Simulation summary

At the r2SCAN meta-GGA level, Ti on Hf's site next to Y on Hf's site in monoclinic HfO2 (space group P21/c) (in its lowest form at each charge) (remark: the pair may not be bound; the supercell may bias an open shell's anisotropy; not checked against measurements) shows a lowest eigenvalue of the elastic dipole tensor in charge state -3, with the Fermi level at the VBM (positive for lattice expansion) of 9.6 eV, an intermediate principal value of the elastic dipole tensor (positive = expansive) for charge state -3, Fermi level at the VBM of 10.3 eV and a P$_{1}$ in the -3 charge state for E$_{F}$ = E$_{v}$ (elastic dipole principal values ordered P$_{1}$ ≥ P$_{2}$ ≥ P$_{3}$, positive for dilatation of the crystal) of 23.9 eV.
At the HSE06 hybrid DFT level, Ga on Al's site next to interstitial O in α-Al2O3 (space group R-3c) (in its lowest form at each charge) (remark: not checked against measurements) shows a lowest principal value of the force dipole tensor at defect charge q = 0 (positive when it dilates the crystal) of 13.2 eV, an intermediate eigenvalue of the elastic dipole tensor in charge state 0 (positive for lattice expansion) of 16.0 eV and an elastic dipole tensor, max. principal value (q = 0, > 0 for expansion) of 22.6 eV.
At the DD-r2SCAN level, a pair made of a substitutional sulfur dopant and a substitutional nitrogen dopant (S$_{Ge}$–N$_{Ge}$) in diamond-cubic Ge (lowest-energy structure taken separately for each charge) shows a lowest eigenvalue of the elastic dipole tensor in charge state +1, with the Fermi level at the VBM (positive for lattice expansion) of -16.0 eV, an intermediate principal value of the elastic dipole tensor (positive = expansive) for charge state +1, Fermi level at the VBM of -16.0 eV and a P$_{1}$ in the +1 charge state for E$_{F}$ = E$_{v}$ (elastic dipole principal values ordered P$_{1}$ ≥ P$_{2}$ ≥ P$_{3}$, positive for dilatation of the crystal) of 6.8 eV.
According to DD-r2SCAN, gold incorporated on the zinc sublattice (Au$_{Zn}$) in wurtzite OZn (space group No. 186) (lowest-energy structure taken separately for each charge) (remark: not checked against measurements) has a lowest principal value of the force dipole tensor at defect charge q = 0 (positive when it dilates the crystal) of 3.8 eV, an intermediate eigenvalue of the elastic dipole tensor in charge state 0 (positive for lattice expansion) of 6.2 eV and an elastic dipole tensor, max. principal value (q = 0, > 0 for expansion) of 11.0 eV.
According to r2SCAN meta-GGA, an interstitial potassium atom (K$_{i}$) in bixbyite O$_{3}$Y$_{2}$ (minimum-energy geometry along the jump path) (remark: not checked against measurements) has a lowest eigenvalue of the elastic dipole tensor in charge state +1, with the Fermi level at the VBM (positive for lattice expansion) of 12.2 eV, an intermediate principal value of the elastic dipole tensor (positive = expansive) for charge state +1, Fermi level at the VBM of 13.1 eV and a P$_{1}$ in the +1 charge state for E$_{F}$ = E$_{v}$ (elastic dipole principal values ordered P$_{1}$ ≥ P$_{2}$ ≥ P$_{3}$, positive for dilatation of the crystal) of 13.1 eV.
According to HSE06 hybrid DFT, copper incorporated on the zinc sublattice (Cu$_{Zn}$) in zinc-blende TeZn (lowest-energy structure taken separately for each charge) (remark: not checked against measurements) has a lowest principal value of the force dipole tensor at defect charge q = 0 (positive when it dilates the crystal) of -4.1 eV, an intermediate eigenvalue of the elastic dipole tensor in charge state 0 (positive for lattice expansion) of -1.0 eV and an elastic dipole tensor, max. principal value (q = 0, > 0 for expansion) of -1.0 eV.
At the HSEsol level, Mg on Ga's site next to Sn on Ga's site in β-Ga2O3 (space group C2/m) (in its lowest form at each charge) (remark: not checked against measurements) shows a lowest principal value of the force dipole tensor at defect charge q = 0 (positive when it dilates the crystal) of 9.1 eV, an intermediate eigenvalue of the elastic dipole tensor in charge state 0 (positive for lattice expansion) of 10.5 eV and an elastic dipole tensor, max. principal value (q = 0, > 0 for expansion) of 11.4 eV.
According to DD-r2SCAN, a pair made of tantalum incorporated on the zirconium sublattice and nitrogen incorporated on the oxygen sublattice (Ta$_{Zr}$–N$_{O}$) in monoclinic O$_{2}$Zr (space group No. 14) (lowest-energy structure taken separately for each charge) (remark: the supercell may bias an open shell's anisotropy; not checked against measurements) has a lowest eigenvalue of the elastic dipole tensor in charge state -1, with the Fermi level at the VBM (positive for lattice expansion) of -4.3 eV, an intermediate principal value of the elastic dipole tensor (positive = expansive) for charge state -1, Fermi level at the VBM of -0.8 eV and a P$_{1}$ in the -1 charge state for E$_{F}$ = E$_{v}$ (elastic dipole principal values ordered P$_{1}$ ≥ P$_{2}$ ≥ P$_{3}$, positive for dilatation of the crystal) of 4.4 eV.
According to DD-r2SCAN, a pair made of vanadium incorporated on the silicon sublattice and boron incorporated on the silicon sublattice in 4H-CSi (lowest-energy structure taken separately for each charge) (remark: the pair may not be bound; not checked against measurements) has a lowest eigenvalue of the elastic dipole tensor in charge state -2, with the Fermi level at the VBM (positive for lattice expansion) of -1.0 eV, an intermediate principal value of the elastic dipole tensor (positive = expansive) for charge state -2, Fermi level at the VBM of -0.8 eV and a P$_{1}$ in the -2 charge state for E$_{F}$ = E$_{v}$ (elastic dipole principal values ordered P$_{1}$ ≥ P$_{2}$ ≥ P$_{3}$, positive for dilatation of the crystal) of 3.2 eV.
According to DD-r2SCAN, a pair made of magnesium incorporated on the aluminum sublattice and germanium incorporated on the aluminum sublattice (Mg$_{Al}$–Ge$_{Al}$) in 2H-AlN (lowest-energy structure taken separately for each charge) (remark: the pair may not be bound; not checked against measurements) has a lowest eigenvalue of the elastic dipole tensor in charge state -2, with the Fermi level at the VBM (positive for lattice expansion) of 13.9 eV, an intermediate principal value of the elastic dipole tensor (positive = expansive) for charge state -2, Fermi level at the VBM of 22.9 eV and a P$_{1}$ in the -2 charge state for E$_{F}$ = E$_{v}$ (elastic dipole principal values ordered P$_{1}$ ≥ P$_{2}$ ≥ P$_{3}$, positive for dilatation of the crystal) of 23.5 eV.
At the DD-r2SCAN level, a pair made of an interstitial manganese atom and a substitutional gold dopant (Mn$_{i}$–Au$_{Si}$) in diamond cubic Si (space group No. 227) (lowest-energy structure taken separately for each charge) shows a lowest eigenvalue of the elastic dipole tensor in charge state -1, with the Fermi level at the VBM (positive for lattice expansion) of 6.7 eV, an intermediate principal value of the elastic dipole tensor (positive = expansive) for charge state -1, Fermi level at the VBM of 6.7 eV and a P$_{1}$ in the -1 charge state for E$_{F}$ = E$_{v}$ (elastic dipole principal values ordered P$_{1}$ ≥ P$_{2}$ ≥ P$_{3}$, positive for dilatation of the crystal) of 8.2 eV.
At the r2SCAN meta-GGA level, a pair made of titanium incorporated on the hafnium sublattice and aluminum incorporated on the zirconium sublattice (Ti$_{Hf}$–Al$_{Zr}$) in ordered Hf$_{0.5}$Zr$_{0.5}$O$_{2}$ (space group No. 7) (ordered alloy, ground-state structure in each charge state) (remark: not checked against measurements) shows a lowest eigenvalue of the elastic dipole tensor in charge state -1, with the Fermi level at the VBM (positive for lattice expansion) of -15.1 eV, an intermediate principal value of the elastic dipole tensor (positive = expansive) for charge state -1, Fermi level at the VBM of -5.8 eV and a P$_{1}$ in the -1 charge state for E$_{F}$ = E$_{v}$ (elastic dipole principal values ordered P$_{1}$ ≥ P$_{2}$ ≥ P$_{3}$, positive for dilatation of the crystal) of 0.5 eV.
According to HSEsol, a pair made of magnesium incorporated on the silicon sublattice and aluminum incorporated on the silicon sublattice (Mg$_{Si}$–Al$_{Si}$) in beta-N$_{4}$Si$_{3}$ (lowest-energy structure taken separately for each charge) (remark: the pair may not be bound; the supercell may bias an open shell's anisotropy; not checked against measurements) has a lowest eigenvalue of the elastic dipole tensor in charge state -2, with the Fermi level at the VBM (positive for lattice expansion) of 17.9 eV, an intermediate principal value of the elastic dipole tensor (positive = expansive) for charge state -2, Fermi level at the VBM of 25.8 eV and a P$_{1}$ in the -2 charge state for E$_{F}$ = E$_{v}$ (elastic dipole principal values ordered P$_{1}$ ≥ P$_{2}$ ≥ P$_{3}$, positive for dilatation of the crystal) of 26.8 eV.
At the HSEsol level, La on Hf's site next to interstitial H in HfSiO4 (space group I41/amd) (in its lowest form at each charge) (remark: the supercell may bias an open shell's anisotropy; not checked against measurements) shows a lowest eigenvalue of the elastic dipole tensor in charge state +2, with the Fermi level at the VBM (positive for lattice expansion) of 24.1 eV, an intermediate principal value of the elastic dipole tensor (positive = expansive) for charge state +2, Fermi level at the VBM of 28.3 eV and a P$_{1}$ in the +2 charge state for E$_{F}$ = E$_{v}$ (elastic dipole principal values ordered P$_{1}$ ≥ P$_{2}$ ≥ P$_{3}$, positive for dilatation of the crystal) of 39.1 eV.
According to DFT (PBEsol), a pair made of a monovacancy and a substitutional tantalum dopant (V$_{Au}$–Ta$_{Au}$) in Au (space group No. 225) (minimum-energy geometry along the jump path) (remark: this method missed its lab check) has a lowest principal value of the force dipole tensor (positive when it dilates the crystal) of -7.7 eV, an intermediate eigenvalue of the elastic dipole tensor (positive for lattice expansion) of -7.2 eV and a largest principal value of the elastic dipole tensor (positive for lattice expansion) of -7.2 eV.
According to HSE06 hybrid DFT, an interstitial beryllium atom (Be$_{i}$) in cubic O$_{3}$Sc$_{2}$ (minimum-energy geometry along the jump path) (remark: not checked against measurements) has a lowest eigenvalue of the elastic dipole tensor in charge state +2, with the Fermi level at the VBM (positive for lattice expansion) of 8.2 eV, an intermediate principal value of the elastic dipole tensor (positive = expansive) for charge state +2, Fermi level at the VBM of 8.6 eV and a P$_{1}$ in the +2 charge state for E$_{F}$ = E$_{v}$ (elastic dipole principal values ordered P$_{1}$ ≥ P$_{2}$ ≥ P$_{3}$, positive for dilatation of the crystal) of 12.0 eV.